Computed values

r2SCAN+rVV10 predicts that monoclinic C16H14N4O (No. 4) has an average electron effective mass of 4.40 m₀. DFT-r2SCAN gives cubic Ga3 La3 O12 Y2 (No. 230) an average electron effective mass of 0.48 m₀.